* B1 PbS: r2SCAN0 calculated band gap 1.6 eV [experimental value: band gap = 0.41 eV (direct)]
* Rb4Ge(P2S6)2 in No. 15, structure from r2SCAN with the rVV10 vdW correction: HISS calculated least direct gap 3.67 eV